| Compound | Space group | Case | Functional | Theoretical electronic band gap [eV] |
|---|---|---|---|---|
| Ca2CuFeO3S | - | (100)-oriented slab, about 8 Å thick | optPBE-vdW | 0.00 |
| Ti5Sb3 | I4/mcm | - | PBEsol | 0.00 |
| (110)-oriented Co4AgAl5 surface | P4/mmm | 4.0 Å film | HSE06 | 0.00 |
| YNbSn | P4/nmm | - | HISS | 0.00 |
| MoOI4 | I4/m | - | PBEsol+DMFT | 0.00 |
| Au2Cu2SnSb | I4mm | - | r²SCAN+D3(BJ)-ATM+SOC | 0.00 |
| Pt2AuAg8 | C2/m | - | HSE06 | 0.00 |
| (11-20)-oriented Ti2Cr2C3N surface | R-3m | 5.9 Å film | HISS | 0.00 |